DFT results

## gas-phase abstraction Pt(MeCp)(CH3)3 + Br → Pt(cyclo[C(CH2)CHCHCHCH])(CH3)3 + HBr
transition-state theory with Eckart tunneling on ωB97M-V//ωB97X-D3(BJ) results
remark: not checked against measurements
log10 of the fraction of collisions leading to reaction at 100 °C (high-pressure limit): -6.2
log10 of the fraction of collisions leading to reaction at 200 °C (high-pressure limit): -5.5
log10 of the fraction of collisions leading to reaction at 300 °C (high-pressure limit): -5.1
log10 of the fraction of collisions leading to reaction at 400 °C (high-pressure limit): -4.8